Computed values

| Crystal | Case | Theory | Remark | Segregation energy from the film's middle (negative if favorable) [eV per Ge] |
|---|---|---|---|---|
| free-standing Hf$_{0.5}$Zr$_{0.5}$O$_2$ slab (parent phase: antipolar orthorhombic Pbca, orientation: (001), cation layers: 6) | indexed on a 10.0 × 5.2 × 5.1 Å cell, Hf and Zr in alternate planes, bare, doped with 1 Ge for Hf per 53 Å² cell, dopants in the second cation layer | LDA on r2SCAN+rVV10 geometries | the same calculation in r2SCAN+rVV10 missed its lab check | -0.495 |